compound	case	theory	remark	result
amorphous In-Ga-Zn oxide (In:Ga:Zn = 1:4:1)	O atom (bonded to 1 In, 2 Ga and 1 Zn at 1.97 to 2.31 Å), defect-free, quenched sample 4	LAK on r2SCAN geometries	such values missed their lab check; a learned potential made the glass	nuclear quadrupole coupling constant C_Q of ¹⁷O 3.09 MHz
amorphous GaZnO_x (Ga/Zn = 1/5)	O atom (bonded to 4 Zn; 3.86 Å from the defect) at an O vacancy (charge 0; the missing O was bonded to 1 Ga and 3 Zn; nearest metals Zn at 1.5 Å, Zn at 1.6 Å, Zn at 1.6 Å, Ga at 2.6 Å and Zn at 3.2 Å)	r2SCAN	such values missed their lab check; a learned potential made the glass	nuclear quadrupole coupling constant C_Q of ¹⁷O 3.51 MHz; EFG tensor asymmetry 0.22
amorphous In-Ga-Zn oxide (In:Ga:Zn = 1:3:2)	O atom (bonded to 2 Ga and 1 Zn at 1.83 to 1.92 Å) (the lower in coupling of 2 such), defect-free, quenched sample 8	LAK on r2SCAN geometries	such values missed their lab check; a learned potential made the glass	nuclear quadrupole coupling constant C_Q of ¹⁷O 5.06 MHz
amorphous InGaO_x (In/Ga = 2/1)	O atom (bonded to 4 In at 2.11 to 2.52 Å), pristine, quenched model 3	LAK on r2SCAN geometries	such values missed their lab check; a learned potential made the glass	nuclear quadrupole coupling constant C_Q of ¹⁷O -3.37 MHz
amorphous GaZnO_x (Ga/Zn = 1/1)	O atom (neighbours Ga at 1.83 Å (which has 4 O), Ga at 1.84 Å (4 O), Zn at 1.97 Å (3 O); 3.55 Å from the defect) at an O vacancy with one H 2.8 Å away (charge -1; as H on metal; the missing O was bonded to 2 Ga and 1 Zn; the metals nearest to the vacant site are Ga at 1.5 Å, Zn at 1.9 Å, Ga at 2.1 Å, Zn at 3.3 Å and Ga at 3.4 Å)	HSE06 on r2SCAN geometries	such values missed their lab check; a learned potential made the glass; metals trap two of the electrons	nuclear quadrupole coupling constant C_Q of ¹⁷O 5.07 MHz; EFG tensor asymmetry 0.66
amorphous In-Ga-Zn-O (In:Ga:Zn = 5:1:6)	O atom (bonded to 3 In and 1 Zn at 2.01 to 2.55 Å), pristine, quenched model 6	r2SCAN with semicore states	such values missed their lab check; a learned potential made the glass	nuclear quadrupole coupling constant C_Q of ¹⁷O 1.02 MHz
amorphous InZnO_x (In/Zn = 5/1)	O atom (bonded to 3 In; 2.98 Å from the defect) at an O vacancy holding one H (charge +1; as H on metal; the missing O was bonded to 2 In and 2 Zn; nearest metals Zn at 1.9 Å, In at 2.2 Å, In at 2.3 Å, Zn at 2.7 Å and In at 3.8 Å)	LAK on r2SCAN geometries	such values missed their lab check; a learned potential made the glass	nuclear quadrupole coupling constant C_Q of ¹⁷O 4.74 MHz
amorphous In-Ga oxide (In:Ga = 1:1)	O atom (bonded to 3 In and 1 Ga; 2.89 Å from the defect) at interstitial H (charge -1; as a hydroxyl; nearest metals Ga at 2.6 Å, In at 2.7 Å, In at 2.9 Å, In at 2.9 Å and Ga at 2.9 Å)	r2SCAN	such values missed their lab check; a learned potential made the glass; metals trap two of the electrons, and in HSE06 such forms are almost never as stable as charge +1	nuclear quadrupole coupling constant C_Q of ¹⁷O 3.22 MHz; EFG tensor asymmetry 0.09
amorphous InGaZnO4 cooled from the melt at 3 K/ps	O atom (bonded to 3 In and 1 Ga; 3.97 Å from the defect) at interstitial H (charge -1; as H on metal; nearest metals In at 1.8 Å, Zn at 2.5 Å, Ga at 2.9 Å, In at 3.1 Å and Ga at 3.1 Å)	HSE06 on r2SCAN geometries	such values missed their lab check; a learned potential made the glass; usually not the lowest form at this charge; includes a lasting rearrangement of the glass	nuclear quadrupole coupling constant C_Q of ¹⁷O 2.48 MHz
amorphous GaZnO_x (Ga/Zn = 2/1)	O atom (bonded to 2 Ga and 1 Zn at 1.81 to 1.92 Å), pristine, quenched model 5	LAK on r2SCAN geometries	such values missed their lab check; a learned potential made the glass	nuclear quadrupole coupling constant C_Q of ¹⁷O 4.92 MHz
amorphous In-Zn oxide (In:Zn = 1:2)	O atom (bonded to 2 In and 2 Zn; 2.73 Å from the defect) at interstitial H (charge -1; as a hydroxyl; nearest metals Zn at 2.4 Å, Zn at 2.5 Å, Zn at 2.5 Å, Zn at 2.5 Å and In at 3.1 Å)	LAK on r2SCAN geometries	such values missed their lab check; a learned potential made the glass; it may ionize in a larger cell; metals trap two of the electrons, and in HSE06 such forms are almost never as stable as charge +1; includes a lasting rearrangement of the glass	nuclear quadrupole coupling constant C_Q of ¹⁷O -1.82 MHz
amorphous GaZnO_x (Ga/Zn = 5/1)	O atom (bonded to 2 Ga and 1 Zn at 1.81 to 1.90 Å), pristine, quenched model 6	LAK on r2SCAN geometries	such values missed their lab check; a learned potential made the glass	nuclear quadrupole coupling constant C_Q of ¹⁷O 5.55 MHz